the gas-phase reaction TiCl3(OtBu) → TiCl3(OH) + Me2C=CH2 / ωB97M-V//PBE0-D3(BJ) (remark: not checked against measurements) / Gibbs energy of reaction at 500 K and 1 bar -6 kJ/mol